Au1 Ba1 Sc1 Se3 (P2₁/m, monoclinic) was studied in DFT (r2SCAN), where its V/N equals 26 A^3/atom.

Within DFT (r2SCAN), Br3 Ca2 Cl4 Cs4 I1 (Amm2, orthorhombic) (under uniaxial strain of -1% in the [010] direction) is found to have a V/N of 39 A^3/atom.

Within DFT (r2SCAN), Ag1 In4 Li1 Sn2 Sr2 (Amm2, orthorhombic) is found to have a V/N of 27 A^3/atom.

Within DFT (PBEsol), Cu4 In3 Sb2 Sn3 (R3m, rhombohedral) is found to have a V/N of 22 A^3/atom.

Within MACE-MPA-0 (machine-learned potential), Ga1 N4 Sc1 Y2 (Pmmm, orthorhombic) is found to have a V/N of 13 A^3/atom.

Within PET-OMat-S (machine-learned potential), Al3 Fe2 Pt1 (P4/mmm, tetragonal) (under uniaxial strain of +2% in the [100] direction) is found to have a V/N of 13 A^3/atom.

Within DFT (PBEsol), Co1 Cu1 S2 Y4 (Amm2, orthorhombic) is found to have a V/N of 20 A^3/atom.

Cl2 Ni1 O2 Sr2 (I4/mmm, tetragonal) (treated as non-magnetic) was studied in DFT (PBEsol), where its V/N equals 17 A^3/atom.

C2 Nb1 Si1 Ti3 (Cmcm, orthorhombic) was studied in hybrid DFT (HSE06), where its V/N equals 13 A^3/atom.

Within DFT (PBEsol), MnFePtNi (P4mm) (at 6 GPa) (remark: not the ground state) is found to have a V/N of 12 A^3/atom.

Cu1 Pt1 Ti1 W1 (Pm, monoclinic) was studied in DFT (PBEsol), where its V/N equals 15 A^3/atom.

Ag2 Cu1 In1 (P3m1, trigonal) (P = 4 GPa) was studied in DFT (r2SCAN), where its V/N equals 17 A^3/atom.

Nb11 Ti1 (Cmmm, orthorhombic) (under uniaxial strain of -3% in the [100] direction) was studied in HISS, where its V/N equals 18 A^3/atom.

Within TM, HfAuAg (I4mm) is found to have a V/N of 18 A^3/atom.

S4 Ta1 V1 (C2/m, monoclinic) was studied in HSE06+D3(BJ), where its V/N equals 18 A^3/atom.

Ba1 Ge1 Li2 O4 (I4̄2m, tetragonal) was studied in hybrid DFT (HSE06), where its V/N equals 13 A^3/atom.